First-principles data

We ran DFT (r2SCAN) on the N_{i}-Y_{Al} associate in 2H-AlN (charge +3, atom: N with 2 N at 1.26 to 1.41 Å, 1 Al at 1.88 Å and 1 Y at 2.74 Å, part of the defect) and found that its net Bader charge on N in the ground state is -0.41 e.
When a surface N atom (bonded to H and Si, and to Sb of the adsorbate; accepting an H bond from N, donating an H bond to N; level with the adsorbate-free surface's top heavy atom) beside the adsorbed product of the step N-H* + Sb(OEt)3 → N-Sb(OEt)2* + EtOH on (0001)-oriented β-Si3N4 with surface concentrations of 6.0 × 10¹⁴ NH2/cm² and 6.0 × 10¹⁴ NH/cm² (coverage 0.67 per nm²) is calculated with r2SCAN on r2SCAN+rVV10 geometries (remark: the product may have lower forms), the net Bader charge of the nitrogen atom in the ground state is -1.75 e.
We ran r2SCAN on r2SCAN+rVV10 geometries on an N atom (bonded to H and 2 C, and to Ge of the surface) of intact adsorbed HNMe2 on clean Ge(100)-p(2×2) with buckled dimers (coverage 0.78 per nm²) and found that its net Bader charge of the nitrogen atom in the ground state is -1.18 e, its Bader charge on core-ionised N, counting the hole's positive charge is -1.24 e and its screening electrons gained by the adsorbate with the core hole (Bader count, which overstates charge transfer) is 0.30.